crystal & space group & functional & remark & formation energy per atom [eV/atom] \\
\hline
Ta3Cr3Ga2 & Pmm2 & optB88-vdW & doubtful: it includes the strain energy of another functional's geometry & 0.0 \\